{"compound": "RbLi2ScAs2", "space_group": "P-3m1, trigonal", "method": "DFT-PBEsol", "electron band mass [m₀]": 0.58}
{"compound": "Li9NSe3", "space_group": "Pm-3m, cubic", "method": "PET-OMat-S (machine-learned potential)", "longitudinal acoustic velocity (polycrystalline average) [km/s]": 5.348, "vt (polycrystal) [km/s]": 3.267, "Debye temperature from elastic constants [K]": 441.3}
{"compound": "SrAl2Ge2O8", "space_group": "P-3, trigonal", "method": "DFT (r2SCAN)", "static εr": 6.8}
{"compound": "HfAu4Zn", "space_group": "Cmmm, orthorhombic", "method": "DFT-PBEsol", "remark": "without LO-TO splitting", "maximum zone-center phonon frequency (no LO-TO splitting) [cm-1]": 157}
{"compound": "Cs3RbAu2P2", "space_group": "Pm, monoclinic", "method": "r2SCAN-L", "theoretical electronic band gap [eV]": 0.95}
{"compound": "TaWMo2N4", "space_group": "Amm2, orthorhombic", "method": "DFT (r2SCAN)", "volume per atom [Å³ per atom]": 10.3}
{"compound": "SrMgPd6", "space_group": "P4/mmm, tetragonal", "method": "hybrid DFT (HSE06)", "density of states within about 0.2 eV of the Fermi energy [states/eV per atom]": 0.551}
{"compound": "MgNb2Rh3", "space_group": "P4/mmm, tetragonal", "method": "DFT (r2SCAN)", "volume per atom [Å³ per atom]": 15.4}
{"compound": "2H-WS2", "space_group": "P63/mmc", "system": "-1% uniaxial strain along [1-100]", "method": "MACE-MPA-0+D3(BJ) (machine-learned potential)", "strain energy [meV per atom]": 1.434, "uniaxial stress (tension positive) [GPa]": -2.581}
{"compound": "TiGe3C4", "space_group": "P3m1, trigonal", "method": "hybrid DFT (HSE06)", "theoretical electronic band gap [eV]": 1.40}
{"compound": "Ta2Nb2V2AsP5", "space_group": "Cm, monoclinic", "method": "vdW-DF3-opt2", "remark": "doubtful: it includes the strain energy of another functional's geometry", "ΔHf [eV per atom]": -0.87}
{"compound": "Ga3SbN3As", "space_group": "P3m1", "method": "DFT-PBEsol", "wavenumber of the lowest-lying optical phonon at the Brillouin zone centre (negative if imaginary) [cm-1]": 44.25}
{"compound": "cubic BaFeO3", "system": "+2.4% (111) biaxial strain", "method": "HISS", "remark": "without LO-TO splitting", "maximum zone-center phonon frequency (no LO-TO splitting) [cm-1]": 446}
{"compound": "SrPt2Cu3", "space_group": "P6/mmm, hexagonal", "method": "SevenNet-l3i5 (machine-learned potential)", "volume per atom [Å³ per atom]": 17.5}
{"compound": "Ag2SnTe3", "space_group": "Imm2, orthorhombic", "method": "DFT-PBEsol", "remark": "metallic, and in good metals electrons carry most of the heat; the lattice part leaves out scattering by electrons, so may be too high", "wavenumber of the lowest-lying optical phonon at the Brillouin zone centre (negative if imaginary) [cm-1]": 23.53, "orientation-averaged phonon thermal conductivity at room temperature [W/(m·K)]": 1.589, "orientation-averaged phonon thermal conductivity at room temperature for isotopically pure material [W/(m·K)]": 1.596}
{"compound": "CsBr", "space_group": "P6_3/mmc, hexagonal", "experiment": "CsBr (Pm-3m): refractive index = 1.66 (mid-IR optics)", "method": "HSE06+BSE", "electron–hole binding energy of the lowest direct excitonic state [eV]": 0.902, "energy of the lowest optically active exciton [eV]": 4.492, "refractive index at 589 nm including excitonic effects": 1.793}
{"compound": "Nb5Ga", "space_group": "P2/m", "system": "-0.75% uniaxial strain along [100]", "method": "DFT (r2SCAN)", "remark": "without LO-TO splitting", "maximum zone-center phonon frequency (no LO-TO splitting) [cm-1]": 242}
{"compound": "Ti2AlRh", "space_group": "P4/mmm", "method": "MACE-MPA-0 (machine-learned potential)", "remark": "doubtful: it relaxed to a cell whose proportions differ from the given one's by over 8%", "incompressibility [GPa]": 148}
{"compound": "HgZnS2", "space_group": "Pna21", "system": "+1% biaxial strain in the (001) plane", "method": "PET-MAD-S 1.6 (machine-learned potential)", "volume per atom [Å³ per atom]": 22.9}
{"compound": "Hg2GePbBi4", "space_group": "I-4, tetragonal", "method": "DFT (r2SCAN)", "remark": "without LO-TO splitting", "maximum zone-center phonon frequency (no LO-TO splitting) [cm-1]": 174}
{"compound": "Ta", "space_group": "Im-3m, cubic", "experiment": "resistivity = 13.4 μΩ cm (293 K)", "method": "DFT (r2SCAN)", "bulk resistivity at room temperature [uOhm cm]": 14.2}
{"compound": "SrHOI", "space_group": "P6_3mc, hexagonal", "system": "3 GPa", "method": "DFT-PBEsol", "volume per atom [Å³ per atom]": 20.3}
{"compound": "Sr8SbAs3", "space_group": "Amm2, orthorhombic", "method": "DFT-PBEsol", "vt (polycrystal) [km/s]": 2.262, "Debye temperature from elastic constants [K]": 232.8}
{"compound": "Al4BAs3P2", "space_group": "R3m, rhombohedral", "method": "PET-OMat-S (machine-learned potential)", "remark": "without LO-TO splitting", "maximum zone-center phonon frequency (no LO-TO splitting) [cm-1]": 625}